compound	symmetry	method	result
Ga2RuTi3Ge3	#113	DFT-r2SCAN	mass density 6.59 g/cc; E_compound − E_competing phases 298 meV per atom; crystal binding energy relative to isolated atoms 4.48 eV atom⁻¹; DOS at the Fermi level 0.63 per eV per atom
KMnP	P63/mmc	DFT-r2SCAN	net spin moment 0.00 Bohr magnetons per atom
MoAu4Te4	#2	r2SCAN+rVV10	formation enthalpy -0.06 eV atom⁻¹
Mn11Nb2Hf5Sc	#6	DFT-r2SCAN	mean atomic volume 16.4 Å³ per atom